DFT results

r²SCAN run on MoSi3C4 (space group No. 156), neutral Si antisite on the Mo site (Si_Mo), 32-atom supercell finished: mean outward shift of the defect site's first shell of neighbours = -0.149 Å, largest shift of a host atom = 0.178 Å
PET-OMat-S (machine-learned potential) run on YScAl2N4 (space group Cmmm) finished: formation energy = -1.25 eV per atom
rSCAN run on Hf2MgO5 (space group No. 63) (remark: doubtful: it includes the strain energy of another functional's geometry) finished: formation energy = -3.69 eV per atom
PBE run on (11-20) W2Ti surface (space group No. 164), t_film = 11.1 Å finished: work function = 4.65 eV
MS2 run on RbBSe3 (space group P21/c) (remark: doubtful: it includes the strain energy of another functional's geometry) finished: formation energy = -0.64 eV per atom
r²SCAN run on SnSe2 (stannic selenide) (space group No. 122) finished: formation energy = -0.39 eV per atom [measured: SnSe2 (P-3m1): formation enthalpy = -125 kJ/mol (298 K)]
PBE run on willemite-II Si3N4 (space group I-43d), neutral Si-on-N antisite, 28-atom cell finished: net spin moment of the cell = 1 μB, largest spin moment on one atom = 0.172 μB
r2SCAN+rVV10 run on ScLuSi2O7 (space group No. 5), neutral Si vacancy (V_Si), 33-atom host supercell, chemical potentials taken from the elemental phases (remark: doubtful: it includes the strain energy of another functional's geometry) finished: formation energy = 15.95 eV